First-principles data

Within r2SCAN+D3(BJ), AsHg₂I (space group R3m) is found to have a density of states N(E) averaged over approximately EF ± 0.2 eV of 0.061 states/eV per atom.

Within GGA-PBE, H₆Na₃O₇Ta (space group R3) (biaxially strained by +0.8% in the (0001) plane) is found to have a CBM effective mass of 0.55 m_e.

A two-dimensional structure of BiGe₂S₅Sb was studied in PW91 (remark: doubtful), where its electron affinity (EA) equals 4.80 eV.

Within GGA-PBEsol, YScAlN3 (space group Imm2) (-3% biaxial strain in the (010) plane) is found to have a V/N of 11.0 Å^3/atom.

AuCuIn8 (space group C222) (-3% biaxial strain in the (001) plane) was studied in GGA-PBEsol (remark: doubtful), where its density of states N(E) averaged over approximately EF ± 0.2 eV equals 0.388 states/eV per atom and its ΔE vs. the undeformed cell equals 14.47 meV atom⁻¹.

CsCl-type BrTl was studied in B3PW91, where its computed band gap Eg equals 2.67 eV. In experiments on it, the band gap is 2.68 eV (CsCl type, indirect).

InCuO (space group Aem2) (-3% uniaxial strain along [100], other dimensions held) was studied in GGA-PBE, where its nearest-neighbor distance averaged over all atoms equals 2.005 Å, its shortest center-to-vertex distance in the In coordination polyhedron equals 2.138 Å and its maximum distance from In to its first-shell neighbors equals 2.553 Å.

Within GGA-PBEsol, zinc-blende BiIn (remark: doubtful) is found to have a density of states N(E) averaged over approximately EF ± 0.2 eV of 0.089 states/eV per atom.